SrAg<sub>8</sub>Ga<sub>4</sub> in P-1, no. 2, substitutional Li impurity at the Ag site (LiAg) (10-fold site), substituted fraction x = 1/16 / HSE06 hybrid DFT / density of states within about 0.4 eV of the Fermi level 0.263 states/eV per atom